orthorhombic La2OSe2 (#36), (110) surface plane, 16.1 Å thin film by HSE06 → electron affinity (EA) 3.2 eV
WSeTe, Ga_{W} in a sheet, 25% Ga doping by r²SCAN+SOC → electronic density of states near the Fermi level (within about 0.4 eV) 0.354 states/eV per atom
hexagonal potassium copper telluride KCuTe (#187) by r²SCAN+SOC → computed direct gap Eg,dir 0.893 eV
trigonal tantalum niobium carbide Ta5NbC6 (#164), Mo_{Nb}, 1-in-4 replacement by HSE06 → energy of substitution 1.7 eV
trigonal Ru-Rh-Ga compound RuRh2Ga3 (#164), Va_{Ga}^{0} (next to 7 Rh and 1 Ru), supercell of 36 atoms by r2SCAN → average outward displacement of the defect's nearest neighbors 0.035 angstrom, largest host-atom relaxation distance 0.085 angstrom
orthorhombic Ti-Nb compound TiNb5 (#65) by HSE06 → computed VBM–CBM gap 0.0 eV
rhombohedral Sn3TiS7Se (#160), As_{S} (site 3 of 3), 1-in-14 replacement by r2SCAN → energy of substitution 1.7 eV
monoclinic lithium thallium chloride LiTlCl4 (#12), isolated sheet, 2 layers thick by r²SCAN+D3(BJ) → electron affinity (EA) 5.7 eV
trigonal lanthanum rhodium phosphide La3Rh9P2 (#164), Va_{La}^{0} (site 2 of 2), supercell of 28 atoms by HSE06 → electronic density of states near the Fermi level (within about 0.4 eV) 0.592 states/eV per atom
Hf-Pt compound HfPt2, thin (101)-oriented layer, thickness ≈ 13 Å, indexed as {301} in the underlying tetragonal cell by r2SCAN → electronic density of states near the Fermi level (within about 0.2 eV) 0.427 states/eV per atom
Sc4TeSe (P21/m), Zr substituting for Sc (11-fold site), 1 in 16 by r2SCAN → electronic density of states near the Fermi level (within about 0.4 eV) 0.904 states/eV per atom
Hf4Zr3ScAl12 (P1) by r2SCAN → computed VBM–CBM gap 0.0 eV
tetragonal Sr-Mg-Zn-Bi compound Sr2MgZnBi4 (#119), (100) surface plane, 9.1 Å thin film by r2SCAN → nearest-neighbor distance averaged over all atoms 3.017 angstrom, slab thickness d between the centres of the outermost atoms 7.757 angstrom, shortest nearest-neighbor distance 2.716 angstrom
3R-GaSe, Re_{Ga} (site 2 of 2), 25% Re doping by r²SCAN+rVV10 → unit-cell parameter a 3.695 angstrom, c 24.16 angstrom, mean dopant–neighbour distance over the 4 closest atoms 2.418 angstrom, relative change in volume per atom -2.925 %
trigonal platinum gold telluride Pt2AuTe3 (#164), (0001) surface plane, 10.2 Å thin film by PBEsol → computed VBM–CBM gap 0.0 eV
tetragonal Ta-Nb-Sn compound TaNbSn4 (#140), Nb_{Sn}^{0}, supercell of 24 atoms by optB86b-vdW → electronic density of states near the Fermi level (within about 0.4 eV) 0.629 states/eV per atom
CdPb2O2I2, N_{O} in a sheet, 1-in-10 replacement by r2SCAN → net spin magnetization integrated over the cell 1 Bohr magnetons, highest spin moment of any atom 0.571 Bohr magnetons
hexagonal SrHOBr (#186), F_{O}, 1-in-8 replacement by r2SCAN → unit-cell parameter a 4.248 angstrom, c 10.56 angstrom, avg. dopant–NN distance 0.988 angstrom, relative change in volume per atom 2.282 %
monoclinic Sn3GeSe4 (#13) by PBEsol → lowest optical phonon frequency at Γ (imaginary shown as negative) -59.23 cm-1
orthorhombic Si5C7 (#25), Va_{Si}^{0} (site 2 of 5), supercell of 48 atoms by r2SCAN → electronic density of states near the Fermi level (within about 0.4 eV) 0.013 states/eV per atom
In6GaNAs6 (Cm) by HSE06 → computed HOMO-LUMO gap 0.051 eV
trigonal lithium tungsten fluoride Li2WF6 (#162), Va_{Li}^{0}, supercell of 27 atoms by r2SCAN (remark: doubtful: the average over energy may be far from the value at the Fermi level itself, and can even change the other way) → electronic density of states near the Fermi level (within about 0.4 eV) 0.890 states/eV per atom
LaIn2BiSe4 (P2/m), S substituting for Se (next to 2 Bi, 3 In and 1 La), 1 in 16 by HSE06 (remark: doubtful: the cells may differ in a second way, such as a distortion that only some of them made, so their differences needn't come from the stated change) → computed max. energy gap near EF 0.615 eV, computed HOMO-LUMO gap 0.615 eV
trigonal Mg2SeI2 (#164) by r²SCAN+D3(BJ) → average electron effective mass 0.38 m_0